Simulation summary

With r2SCAN meta-GGA, we obtain for AlIn2P2Sb in Imm2 (ε_[001] = +2%, uniaxial) an energy relative to the unstrained cell of 2.040 meV/atom and a uniaxial stress, positive in tension of 1.260 GPa.

With DFT (PBEsol), we obtain for Al2GaInO6 in Cm (-2% biaxial strain parallel to (010)) a lowest optical phonon at the zone centre (negative if imaginary) of 95.40 cm⁻¹.